Simulation summary

Compound; Symmetry; Functional; Result
Mg₂Cd₄S₄TeSe; #8; DFT-HSE06; "mean distance from Te to its 4 nearest neighbours 2.749 Å; mean distance from Se to its 4 nearest neighbours 2.619 Å"
Cu4Hg2Si2S4TeSe3; P1; DFT-HSE06; mean distance from Te to its 4 nearest neighbours 2.597 Å
Zn5TeS2Se2; P1; DFT-PBEsol; mean distance from Te to its 4 nearest neighbours 2.591 Å
ordered Sc₂Te₁.₅Se₁.₅; #5; DFT-HSE06; "mean distance from Te to its 4 nearest neighbours 2.880 Å; mean distance from Se to its 4 nearest neighbours 2.763 Å"
AgCdGaTeSe₂; #9; DFT-HSE06; "mean distance from Te to its 4 nearest neighbours 2.714 Å; mean distance from Se to its 4 nearest neighbours 2.610 Å"